Computed values

H-covered Ru(0001) (θ = 1 ML, fcc sites), surface Ru atom (bonded to 3 H and 9 Ru; level with the surface's top heavy atom; one of 16 alike) / PBEsol ΔSCF on r2SCAN+rVV10 geometries / Ru 3d5/2 XPS peak position on a Fermi-referenced binding-energy scale calibrated with one measured line: 279.76 eV / ΔEB(Ru 3d5/2) relative to the substrate line: -0.23 eV
low-cristobalite SiO2(101) (single-silanol coverage: 4.9 nm⁻²), band of the Hf-O stretch of OH bonded to Hf (the higher in wavenumber of 2 such; one mode per cell) at the reacting site after the step Hf-O-H* + SiCl4 → Hf-O-SiCl3* + HCl (earlier: HfCl4 binds at O-H and loses Cl as HCl, then H2O replaces the grafted group's Cl with OH, releasing HCl (three times)), lateral cell size 1.6 nm² / r2SCAN+rVV10 (remark: the product may have lower forms) / mean bond distance of the stretching bonds: 1.971 Å / Cartesian force constant of the bonded pair projected onto the bond axis: 19.0 eV/Å² / participation of the named motion in the band: 53 %
N(CH3)2 adlayer on the Al/Co-terminated CoAl(110) surface, simulation cell of 0.91 nm² in the surface plane / r2SCAN+rVV10//rev-vdW-DF2 (remark: not checked against measurements; the surface itself rearranges; at best metastable in rev-vdW-DF2; a forced packing, past saturation; lies above a mixture of thinner and denser layers in rev-vdW-DF2; the energy of spin polarization is rev-vdW-DF2's; the slab's lower magnetic state isn't used) / mean energy of formation per adspecies at a surface density of 7.7 nm⁻², relative to CH4(g), NH3(g) and H2(g): 3.36 eV
amorphous In-Zn oxide (In:Zn = 1:3), Zn atom (neighbours O at 1.87, 1.94, 2.00 and 2.10 Å; nearest metal Zn at 2.83 Å; 3.14 Å from the defect) at interstitial H (charge 0; as H on metal; nearest metals Zn at 1.7 Å, Zn at 2.0 Å, Zn at 2.0 Å, Zn at 2.7 Å and Zn at 3.1 Å) / r2SCAN (remark: a learned potential made the glass; the structure isn't a minimum in HSE06; the isotropic part lacks core polarization; this form is never the stable one in HSE06) / zinc-67 isotropic hyperfine constant: -6.1 MHz / principal ⁶⁷Zn hyperfine coupling constant of smallest magnitude: -5.3 MHz / ⁶⁷Zn hyperfine tensor eigenvalue of second-largest magnitude: -6.1 MHz / largest-magnitude ⁶⁷Zn A-tensor principal component: -6.9 MHz
single W adatom on monolayer MoTe2 / r2SCAN+rVV10 (remark: this method missed its lab check on barriers; the adatom is metastable, as it's lower once it enters or rearranges the surface; it may sink or react before it hops) / activation energy for adatom hopping along the easiest direction: 0.400 eV
S substituting for Si at the (110) twin boundary in MnP-type NiSi, one solute atom per 0.68 nm² / RPBE (remark: not checked against measurements) / segregation energy at the most stable site, relative to a substitutional site in bulk NiSi (negative = favorable segregation): -0.25 eV
SiH2(NEt2)2 adsorbed on bare α-Al2O3(0001), 0.73 intact molecules per nm² / RPBE-D3//r2SCAN+rVV10 (remark: not checked against measurements; partly dissociated, with a bond stretched by over 18%) / adsorption energy (negative if bound): -3.15 eV
aqueous cleavage of the Ge-N bond of Ge(OH)3-NHGeH3 (a cluster model of germanium oxynitride) by H3PO4, plus 3 explicit H2O, etchant conc. 1 M, proceeding associatively / r2SCAN-D4/SMD//B3LYP-D4 (remark: this method missed its lab check) / Gibbs free energy barrier at 25 °C (largest rise from the reactants or any preceding minimum): 44.7 kJ/mol / log10 of the Eyring rate constant per bond (s⁻¹) at 25 °C and 1 M etchant: 5.0
Ga2O3 (amorphous), Ga atom (neighbours O at 1.84, 1.90 and 1.94 Å; H at 1.69 Å; nearest metal Ga at 2.82 Å; 1.66 Å from the defect) at an O vacancy holding one H (charge 0; as H on metal; the missing O was bonded to 3 Ga; nearest metals Ga at 1.7 Å, Ga at 2.0 Å, Ga at 2.2 Å, Ga at 3.0 Å and Ga at 3.4 Å) / r2SCAN (remark: a learned potential made the glass; this form is never the stable one in HSE06) / atomic s spin population ρs in the PAW sphere: 0.042 electrons / spin-up minus spin-down p occupancy of the atom's PAW sphere: 0.042 electrons / atomic d spin population ρd within the PAW radius: 0.013 electrons
gaseous HOBB(OH)2 / ωB97M-V//ωB97X-D3(BJ) (remark: not checked against measurements; a structure keeps a stray imaginary mode) / AIE: 6.02 eV
Si(100)(2×1)-Br, one Br atop each dimer atom, etch step (*Si)2(*SiBr)SiBr + Br(g) → (*Si)2SiBr2 + *SiBr• (Br• breaking the Si-Si dimer bond), lateral cell area of 1.18 nm² / HSE06-D3(BJ)//r2SCAN+rVV10 with a ωB97M-V cluster correction (remark: not checked against measurements; without the halogen atom's spin-orbit coupling) / E_ads of the reactant prior to reaction (more negative = stronger binding): -0.25 eV
gas-phase dipolar dissociation e⁻ + W(CO)(NO) → W(NO)⁻ + CO⁺ + e⁻ / B2GP-PLYP-D3(BJ)//ωB97X-D3(BJ) (remark: not checked against measurements; spin-contaminated; a ground state's spin is unsure) / 0 K thermochemical limit for the reaction: 14.10 eV
chlorine incorporated at one Si lattice site 1.5 Å beneath the CoSi2(111) surface (Si-terminated) / BEEF-vdW on rescaled rev-vdW-DF2 geometries (remark: the same calculation in rev-vdW-DF2 missed its lab check on pure metals; the thin clean slab is slightly more stable with its upper planes slid; metastable, as the impurity lies over 1 eV lower away from the site) / Cl-for-Si substitutional energy with μ(Cl) = E(HCl, gas) − ½E(H2, gas) and μ(Si) = E(solid Si) per atom: 3.38 eV / energy of segregation from the corresponding site 6.1 Å deep to this site (negative if favorable): 0.05 eV
β-CSi, P(i), q = +5, no scattering by free electrons or holes / r2SCAN + T-matrix and Boltzmann transport (remark: this method missed its lab check on dopants that give free carriers; the defect's scattering is probably a little low; may not be converged in the phonon mesh; rough, as it's largely extrapolated to long waves) / lattice part of the thermal conductivity at 300 K with 1 × 10²¹ defects per cm³: 117 W/(m·K)
bare W(110), Mo(CO)6 adsorbed on a full inhibitor layer of acetylacetone (enol) (bound by Hacac → C5H7O2* + ½ H2; 2.7 per nm²), less one molecule per cell,, 1.48 nm² cell / rev-vdW-DF2//r2SCAN+rVV10 (remark: not checked against measurements; the adsorbed molecule has taken so much charge that it has all but reacted) / adsorption energy of the intact molecule, negative when bound: -4.81 eV
Cu grown pseudomorphically on Ir(110) / rev-vdW-DF2 (remark: the same calculation in r2SCAN+rVV10 missed its lab check on wetting) / energy per atom to add ML 1, referenced to strain-free bulk metal (negative if wetting): -0.62 eV / layer 2 addition energy per atom, relative to the equilibrium bulk metal: -0.05 eV / layer 3 addition energy per atom, relative to the equilibrium bulk metal: 0.09 eV / Δγ = (EML/sub − E_sub − N E_bulk)/A: -0.95 J m-2 / energy released per atom on forming the first monolayer from free gas-phase atoms (positive if exothermic): 4.22 eV / energy per film atom to move the first monolayer from on top of the substrate to just below its top layer: 1.00 eV
gas-phase dissociative electron attachment e⁻ + Mo(acac) → Mo⁻ + acac, acac: acetylacetonato / B2GP-PLYP-D3(BJ)//ωB97X-D3(BJ) (remark: not checked against measurements; a ground state's spin is unsure) / 0 K thermochemical limit for the reaction: 2.73 eV
the gas-phase dissociative electron attachment e⁻ + B(CH2Ph)Cl2 → BCl2 + CH2Ph⁻ / ωB97M-V//ωB97X-D3(BJ) (remark: not checked against measurements) / 0 K thermochemical limit for the reaction: 3.17 eV
a-Si3N4 with 4.3 NH2/nm² and 4.3 NH/nm², reaction [C5HF6O2]* + MoO2Cl2 → Cl* + [C5HF6O2]MoO2Cl at a full inhibitor layer of hexafluoroacetylacetone (enol) (bound by Hhfac + NH2* → C5HO2F6* + NH3; 1.7 per nm²), less one molecule per cell,, surface cell area 1.16 nm², p = 10 Pa / transition-state theory on HSE06-D3(BJ)//r2SCAN+rVV10 (remark: not checked against measurements; its edge-sharing tetrahedra may be unusually reactive; one patch of a glass that a learned potential made; the slab has a lower form; with estimated vibrations) / decadic logarithm of the rate coefficient in s⁻¹ for reaction out of the adsorbed state at 400 °C: -7.3
Pt(111) covered by one pseudomorphic Ag monolayer / PBEsol (remark: the added element's arrangement is assumed) / d-band center εd (top-layer Ag, vs. EF): -3.89 eV
the gas-phase reaction Rh(acac)(C2H4)2 + H2 → RhH(C2H4)2 + Hacac, acac: acetylacetonato / PBE0-D3(BJ) / size of the imaginary frequency along the reaction coordinate at the transition state: 476 cm^-1 / breaking H-H bond length in the transition state: 0.905 Å / interatomic distance between rhodium and oxygen in the transition state, for the bond that breaks: 2.971 Å / RTS(O-H) for bond formation: 1.433 Å / RTS(Rh-H) for bond formation: 1.726 Å
antipolar orthorhombic Pbca ZrO2 with a cobalt cation fraction of 3.12% and a compensating oxygen-vacancy concentration of 1.56% of O sites, relaxed lattice parameters and positions (zero stress), one Zr31CoO63 SQS, no configurational averaging / r2SCAN+rVV10 (remark: not checked against measurements) / E − E_Pca2_1: -10.7 meV per formula unit
polar orthorhombic Hf0.5Zr0.5O2 whose cation sites are 6.25% Gd and 6.25% Ga, with 3.12% of the O sites vacant to compensate, relaxed lattice parameters and positions (zero stress), one Hf14Zr14Gd2Ga2O62 SQS, no configurational averaging / PBEsol (remark: not checked against measurements) / a-axis length: 5.235 Å / b-axis lattice constant: 5.062 Å / unit-cell edge c: 5.074 Å
wurtzite-type AlN with lutetium substituted on 33.3% of the cation sites, (0001) film, biaxial strain ε = +2%, one quasi-random cation arrangement in an Al32Lu16N48 cell / PBEsol (remark: not checked against measurements) / low-frequency dielectric constant for E ⊥ c, clamped cell: 10.16 / clamped static relative permittivity along the c axis: 14.49
dissociation of Co(SiH3)(CO)3⁺ into Co(CO)3⁺ and SiH3 in the gas phase / ωB97M-V//ωB97X-D3(BJ) (remark: not checked against measurements; far from the other functionals; the double hybrid and the other functionals disagree) / dissociation energy at 0 K: 1.72 eV
amorphous indium gallium zinc oxide with an atomic ratio of In:Ga:Zn = 1:1:2, O atom (bonded to 1 In, 1 Ga and 3 Zn; to 1 Ga and 3 Zn without the defect; 3.08 Å from the defect) at an O vacancy (charge +2; the missing O was bonded to 2 Ga and 1 Zn; nearest metals Ga at 1.7 Å, Zn at 1.9 Å, Ga at 1.9 Å, Zn at 3.3 Å and In at 3.3 Å) / r2SCAN (remark: such values missed their lab check; a learned potential made the glass; the structure isn't a minimum in HSE06; includes a lasting rearrangement of the glass) / oxygen-17 quadrupolar coupling C_Q: 1.76 MHz / asymmetry parameter η of the electric field gradient tensor: 0.34
Al (Fm-3m), uniaxial strain εzz, z ⊥ (110), εxx = εyy = εxy = 0 / RPBE (remark: past the first instability in r2SCAN) / tensile stress (true) at 18% extension: 8.91 GPa / tensile stress (true) at 21% extension: 9.31 GPa / tensile stress (true) at 24% extension: 9.62 GPa / tensile stress (true) at 27% extension: 9.86 GPa / tensile stress (true) at 30% extension: 10.0 GPa / tensile stress (true) at 33% extension: 10.2 GPa
fluorinated monoclinic HfO2(-111) with a surface F density of 18.3 × 10¹⁴ cm⁻², C atom (bonded to O and Mo; one of 6 alike) of intact adsorbed Mo(CO)6, θ = 0.76 nm⁻² / r2SCAN ΔSCF on r2SCAN+rVV10 geometries (remark: not checked against measurements; the surface is metastable, as it has a lower form; a bond of the surface opens) / core-level C 1s binding-energy shift (relative to C bonded to O and Mo in gaseous hexacarbonylmolybdenum): -0.11 eV / initial-state part of the C 1s shift (relative to C bonded to O and Mo in gaseous hexacarbonylmolybdenum): 0.65 eV / final-state (screening) part of the C 1s shift (relative to C bonded to O and Mo in gaseous hexacarbonylmolybdenum): -0.76 eV
the aqueous equilibrium [ZnCl3(H2O)]⁻ ⇌ [ZnCl3(OH)]²⁻ + H⁺ / PBE0-D3(BJ)/SMD//B3LYP-D4 with 12 explicit outer waters (remark: the same calculation in ωB97M-V/SMD missed its lab check; the method's mean absolute error on like measurements is 2.2 log units) / acid dissociation exponent at 25 °C: 7.6
random zinc-blende Ga0.5Al0.5As alloy / r2SCAN / cell parameter a: 5.675 Å / mean Al-As bond distance: 2.457 Å / mean As-Ga bond distance: 2.458 Å
Al atom inserted into amorphous CaMgSi2O6, charge state 0, ground-state site in each structural model, averaged over models / r2SCAN (remark: this method missed its lab check; a learned potential made the glass; charge or spin leaves the guest in some cells) / nearest-neighbor distance of Al: 1.71 Å
gaseous MoFCl⁻, anion of: chlorofluoromolybdenum / ωB97M-V//ωB97X-D3(BJ) / multiplicity of the electronic ground state: 6